Calculations on C at a subsurface interstitial site of Si-terminated IrSi(011) (axes b < a < c, 1.3 C atoms/nm², most stable site up to 2.15 Å deep) with r2SCAN+rVV10 on rescaled rev-vdW-DF2 geometries (remark: the same calculation in rev-vdW-DF2 missed its lab check on pure metals; a whole plane shifted sideways, so it may depend on the slab's size) yield an absorption energy (C taken from gaseous CH4 minus 2 H2, negative if exothermic) of 3.69 eV and an energy relative to C on the surface of 0.80 eV.
Calculations on interstitial C in the Mo(110) subsurface (energetically most favourable site up to 2.15 Å into the slab, at 1.8 C atoms per square nanometre) with r2SCAN+rVV10 on rescaled rev-vdW-DF2 geometries (remark: the same calculation in rev-vdW-DF2 missed its lab check on pure metals) yield an absorption energy (C taken from gaseous CH4 minus 2 H2, negative if exothermic) of 1.85 eV and an energy relative to C on the surface of 0.71 eV.
With rev-vdW-DF2, we obtain for subsurface interstitial S under the Si-terminated tetragonal MoSi2(112) surface (1.2 S atoms/nm², most stable site up to 2.15 Å deep) (remark: this method missed its lab check on pure metals; metastable, as a structure with a displaced host atom lies over 1 eV lower) an absorption energy (S taken from gaseous H2S minus H2, negative if exothermic) of 3.52 eV and an energy relative to S on the surface of 4.91 eV.
With rev-vdW-DF2, we obtain for interstitial B in the Ru(0001) subsurface (energetically most favourable site up to 2.15 Å into the slab, at 1.7 B atoms per square nanometre) (remark: this method missed its lab check on pure metals) an absorption energy (B taken from gaseous BH3 minus 3/2 H2, negative if exothermic) of -0.38 eV and an energy relative to B on the surface of 0.73 eV.
Calculations on atomic phosphorus occupying a subsurface interstice of nickel/silicon-terminated NiSi(111) (axes b < a < c, 1.3 P atoms/nm², most stable site up to 2.15 Å deep) with BEEF-vdW on rescaled rev-vdW-DF2 geometries (remark: the same calculation in rev-vdW-DF2 missed its lab check on pure metals; metastable, as a structure with a displaced host atom lies over 1 eV lower) yield an absorption energy (P taken from gaseous PH3 minus 3/2 H2, negative if exothermic) of 2.02 eV and an energy relative to P on the surface of 3.23 eV.
With r2SCAN+rVV10 on rescaled rev-vdW-DF2 geometries, we obtain for interstitial H in the Rh(111) subsurface (energetically most favourable site up to 2.15 Å into the slab, at 1.8 H atoms per square nanometre) (remark: the same calculation in rev-vdW-DF2 missed its lab check on pure metals; the slab may have a lower magnetic state) an absorption energy (H taken from gaseous ½ H2, negative if exothermic) of 0.16 eV and an energy relative to H on the surface of 0.79 eV.
Calculations on atomic fluorine occupying a subsurface interstice of aluminum/nickel-terminated NiAl(110) (F areal density 1.4 nm⁻², energetically preferred site between 2.15 and 4.3 Å deep) with rev-vdW-DF2 (remark: this method missed its lab check on pure metals) yield an absorption energy (F taken from gaseous HF minus ½ H2, negative if exothermic) of 2.35 eV.
Calculations on atomic fluorine occupying a subsurface interstice of aluminum/rhodium-terminated RhAl(110) (F areal density 1.3 nm⁻², energetically preferred site between 2.15 and 4.3 Å deep) with rev-vdW-DF2 (remark: this method missed its lab check on pure metals) yield an absorption energy (F taken from gaseous HF minus ½ H2, negative if exothermic) of 3.62 eV.